Simulation summary

Task: estimate the optPBE-vdW result for a (110)-oriented surface of PtAg₃Zn₄ in P4/mmm (10.2 Å film).
Answer: calculated bandgap energy 0.00 eV

Task: estimate the hybrid DFT (HSE06) result for NiGaSn₂O₆ in R3.
Answer: calculated bandgap energy 0.00 eV